Computed values

When monoclinic MoInOCl4 (No. 5) is calculated with r²SCAN+rVV10, the ⟨d⟩ from the In site to its 8 NNs is 3.268 Å.